boron nitride (space group F-43m), complex of nitrogen-site carbon and a nitrogen vacancy (C_N–V_N), charge -1, spin 1/2, about Cs symmetry, nucleus: B with 2 N at 1.53 to 1.54 Å and 1 C at 1.56 Å, 2.53 Å from the atom with the most spin; hybrid DFT (HSE06) (remark: in a test radical the isotropic part was over 25% off the all-electron value); principal ¹¹B hyperfine value (smallest in size): 62.6 MHz; principal ¹¹B hyperfine value (middle in size): 65.2 MHz; principal ¹¹B hyperfine value (largest in size): 87.7 MHz; core-polarization part of the isotropic ¹¹B hyperfine coupling: -7.50 MHz